{"compound": "L21 InZrAu2", "system": "cell and coordinates from the r²SCAN meta-GGA", "method": "PBEsol + Boltzmann transport with a constant relaxation time", "remark": "the same calculation in r2SCAN missed its lab check on Hall coefficients for a constant mean free path", "ordinary weak-field Hall coefficient at 295 K (negative if electron-like) [×10⁻¹⁰ m³/C]": -4.25}
{"compound": "Pt3Ta", "space_group": "P2_1/m, No. 11", "system": "r2SCAN-optimized geometry with lattice parameters a < b < c", "method": "LAK + Boltzmann transport with a constant relaxation time", "remark": "the same calculation in r2SCAN missed its lab check on Hall coefficients for a constant mean free path; a component's sign depends on the scattering that is assumed; so anisotropic that a polycrystal's value can lie far from the mean", "ordinary weak-field Hall coefficient at 295 K (negative if electron-like) (averaged over directions) [×10⁻¹⁰ m³/C]": -0.500}
{"compound": "La2MgCu2", "space_group": "P4/mbm", "system": "r2SCAN structure", "method": "LAK + Boltzmann transport with a constant mean free path", "remark": "the same calculation in r2SCAN missed its lab check", "ordinary weak-field Hall coefficient at 295 K (negative if electron-like) (field along a) [×10⁻¹⁰ m³/C]": -0.498, "ordinary weak-field Hall coefficient at 295 K (negative if electron-like) (field along c) [×10⁻¹⁰ m³/C]": -3.39, "ordinary weak-field Hall coefficient at 295 K (negative if electron-like) (averaged over directions) [×10⁻¹⁰ m³/C]": -1.46}
{"compound": "CrB-type TaB", "system": "c < a < b setting", "method": "RPBE + Boltzmann transport with electron-phonon scattering", "remark": "the same calculation in r2SCAN missed its lab check on Hall coefficients for a constant mean free path", "ordinary weak-field Hall coefficient at 295 K (negative if electron-like) (field along a) [×10⁻¹⁰ m³/C]": -5.42, "ordinary weak-field Hall coefficient at 295 K (negative if electron-like) (field along b) [×10⁻¹⁰ m³/C]": -3.54, "ordinary weak-field Hall coefficient at 295 K (negative if electron-like) (field along c) [×10⁻¹⁰ m³/C]": -8.49, "ordinary weak-field Hall coefficient at 295 K (negative if electron-like) (averaged over directions) [×10⁻¹⁰ m³/C]": -5.82, "phonon-limited Hall mobility at 295 K (from the means over directions) [cm²/(V s)]": 61}
{"compound": "YAg", "space_group": "Pm-3m", "system": "r2SCAN structure", "method": "PBEsol + Boltzmann transport with a constant mean free path", "remark": "the same calculation in r2SCAN missed its lab check", "ordinary weak-field Hall coefficient at 295 K (negative if electron-like) [×10⁻¹⁰ m³/C]": 1.44}
{"compound": "PtLi2H2", "space_group": "Immm, No. 71", "system": "r2SCAN-optimized geometry with lattice parameters a < b < c", "method": "PBEsol + Boltzmann transport with a constant relaxation time", "remark": "the same calculation in r2SCAN missed its lab check on Hall coefficients for a constant mean free path; the mean Hall coefficient's sign depends on the scattering that is assumed; so anisotropic that a polycrystal's value can lie far from the mean; numerically unsure, as it hardly conducts in one direction", "ordinary weak-field Hall coefficient at 295 K (negative if electron-like) (field along a) [×10⁻¹⁰ m³/C]": -1.45, "ordinary weak-field Hall coefficient at 295 K (negative if electron-like) (field along b) [×10⁻¹⁰ m³/C]": 6.98, "ordinary weak-field Hall coefficient at 295 K (negative if electron-like) (field along c) [×10⁻¹⁰ m³/C]": -0.590, "ordinary weak-field Hall coefficient at 295 K (negative if electron-like) (averaged over directions) [×10⁻¹⁰ m³/C]": 1.65}
{"compound": "ZrCl", "space_group": "R-3m, No. 166", "method": "PBEsol + Boltzmann transport with electron-phonon scattering", "remark": "the same calculation in r2SCAN missed its lab check on Hall coefficients for a constant mean free path; without dispersion, so weakly bound layers or chains may lie too far apart; the lattice has imaginary phonons at 295 K in one or more functionals; so anisotropic that a polycrystal's value can lie far from the mean; numerically unsure, as it hardly conducts in one direction; the functionals disagree on the Hall coefficient's sign", "ordinary weak-field Hall coefficient at 295 K (negative if electron-like) (field along a) [×10⁻¹⁰ m³/C]": -27.8, "ordinary weak-field Hall coefficient at 295 K (negative if electron-like) (field along c) [×10⁻¹⁰ m³/C]": 40.7, "ordinary weak-field Hall coefficient at 295 K (negative if electron-like) (averaged over directions) [×10⁻¹⁰ m³/C]": -4.94}
{"compound": "In2NiY", "space_group": "Cmcm, No. 63", "system": "r2SCAN-optimized geometry with lattice parameters a < c < b", "method": "r2SCAN + SOC + Boltzmann transport with a constant relaxation time", "remark": "the same calculation in r2SCAN missed its lab check on Hall coefficients for a constant mean free path", "ordinary weak-field Hall coefficient at 295 K (negative if electron-like) (field along a) [×10⁻¹⁰ m³/C]": 2.14, "ordinary weak-field Hall coefficient at 295 K (negative if electron-like) (field along b) [×10⁻¹⁰ m³/C]": 2.77, "ordinary weak-field Hall coefficient at 295 K (negative if electron-like) (field along c) [×10⁻¹⁰ m³/C]": 4.33, "ordinary weak-field Hall coefficient at 295 K (negative if electron-like) (averaged over directions) [×10⁻¹⁰ m³/C]": 3.08}
{"compound": "AuMg3", "space_group": "P6_3/mmc, No. 194", "system": "cell and coordinates from the r²SCAN meta-GGA", "method": "HSE06 + Boltzmann transport with a constant mean free path", "remark": "the same calculation in r2SCAN missed its lab check", "ordinary weak-field Hall coefficient at 295 K (negative if electron-like) (field along a) [×10⁻¹⁰ m³/C]": 3.07, "ordinary weak-field Hall coefficient at 295 K (negative if electron-like) (field along c) [×10⁻¹⁰ m³/C]": 1.34, "ordinary weak-field Hall coefficient at 295 K (negative if electron-like) (averaged over directions) [×10⁻¹⁰ m³/C]": 2.49}
{"compound": "Heusler Ni2TiGa", "space_group": "Fm-3m", "system": "r2SCAN structure", "method": "r2SCAN + SOC + Boltzmann transport with a constant relaxation time", "remark": "the same calculation in r2SCAN missed its lab check on Hall coefficients for a constant mean free path; the lattice has imaginary phonons at 295 K in one or more functionals; the mean Hall coefficient's sign depends on the scattering that is assumed", "ordinary weak-field Hall coefficient at 295 K (negative if electron-like) [×10⁻¹⁰ m³/C]": 0.568}
{"compound": "Ni2LuGe2", "space_group": "I4/mmm, No. 139", "system": "cell and coordinates from the r²SCAN meta-GGA", "method": "LAK + Boltzmann transport with a constant mean free path", "remark": "the same calculation in r2SCAN missed its lab check; the mean Hall coefficient's sign depends on the scattering that is assumed", "ordinary weak-field Hall coefficient at 295 K (negative if electron-like) (field along a) [×10⁻¹⁰ m³/C]": 0.518, "ordinary weak-field Hall coefficient at 295 K (negative if electron-like) (field along c) [×10⁻¹⁰ m³/C]": -0.875, "ordinary weak-field Hall coefficient at 295 K (negative if electron-like) (averaged over directions) [×10⁻¹⁰ m³/C]": 0.054}
{"compound": "Mo5Ge3C", "space_group": "P6_3/mcm, No. 193", "system": "cell and coordinates from the r²SCAN meta-GGA", "method": "r2SCAN + SOC + Boltzmann transport with a constant relaxation time", "remark": "the same calculation in r2SCAN missed its lab check on Hall coefficients for a constant mean free path; so anisotropic that a polycrystal's value can lie far from the mean", "ordinary weak-field Hall coefficient at 295 K (negative if electron-like) (field along a) [×10⁻¹⁰ m³/C]": 0.409, "ordinary weak-field Hall coefficient at 295 K (negative if electron-like) (field along c) [×10⁻¹⁰ m³/C]": -4.98, "ordinary weak-field Hall coefficient at 295 K (negative if electron-like) (averaged over directions) [×10⁻¹⁰ m³/C]": -1.39}
{"compound": "PtLa", "space_group": "Cmcm, No. 63", "system": "setting with a shortest and b longest", "method": "PBEsol + Boltzmann transport with electron-phonon scattering", "remark": "the same calculation in r2SCAN missed its lab check on Hall coefficients for a constant mean free path", "ordinary weak-field Hall coefficient at 295 K (negative if electron-like) (field along a) [×10⁻¹⁰ m³/C]": -0.891, "ordinary weak-field Hall coefficient at 295 K (negative if electron-like) (field along b) [×10⁻¹⁰ m³/C]": -0.492, "ordinary weak-field Hall coefficient at 295 K (negative if electron-like) (field along c) [×10⁻¹⁰ m³/C]": -0.683, "ordinary weak-field Hall coefficient at 295 K (negative if electron-like) (averaged over directions) [×10⁻¹⁰ m³/C]": -0.688, "phonon-limited Hall mobility at 295 K (from the means over directions) [cm²/(V s)]": 4.4}
{"compound": "Lu5Ge3", "space_group": "P63/mcm", "system": "r2SCAN structure", "method": "r2SCAN + Boltzmann transport with a constant relaxation time", "remark": "this method missed its lab check on Hall coefficients for a constant mean free path", "ordinary weak-field Hall coefficient at 295 K (negative if electron-like) (field along a) [×10⁻¹⁰ m³/C]": -17.1, "ordinary weak-field Hall coefficient at 295 K (negative if electron-like) (field along c) [×10⁻¹⁰ m³/C]": -24.6, "ordinary weak-field Hall coefficient at 295 K (negative if electron-like) (averaged over directions) [×10⁻¹⁰ m³/C]": -19.6}
{"compound": "Tl-1212 Cu2CaSr2TlO7", "system": "cell and coordinates from the r²SCAN meta-GGA", "method": "LAK + Boltzmann transport with a constant mean free path", "remark": "the same calculation in r2SCAN missed its lab check; a component's sign depends on the scattering that is assumed; so anisotropic that a polycrystal's value can lie far from the mean; numerically unsure, as it hardly conducts in one direction", "ordinary weak-field Hall coefficient at 295 K (negative if electron-like) (field along a) [×10⁻¹⁰ m³/C]": -15.2, "ordinary weak-field Hall coefficient at 295 K (negative if electron-like) (field along c) [×10⁻¹⁰ m³/C]": -0.585, "ordinary weak-field Hall coefficient at 295 K (negative if electron-like) (averaged over directions) [×10⁻¹⁰ m³/C]": -10.3}
{"compound": "In2Sr4N", "space_group": "I4_1/amd, No. 141", "system": "cell and coordinates from the r²SCAN meta-GGA", "method": "r2SCAN + SOC + Boltzmann transport with a constant relaxation time", "remark": "the same calculation in r2SCAN missed its lab check on Hall coefficients for a constant mean free path; so anisotropic that a polycrystal's value can lie far from the mean", "ordinary weak-field Hall coefficient at 295 K (negative if electron-like) (field along a) [×10⁻¹⁰ m³/C]": 20.6, "ordinary weak-field Hall coefficient at 295 K (negative if electron-like) (field along c) [×10⁻¹⁰ m³/C]": 5.96, "ordinary weak-field Hall coefficient at 295 K (negative if electron-like) (averaged over directions) [×10⁻¹⁰ m³/C]": 15.8}